PBEsol gives In2Rb2Sb2I (#139) a magnetic moment of 0.0 μB per atom.
HSEsol gives CsCuZnTiS4 (P2) a total (electronic + ionic) dielectric constant of 8.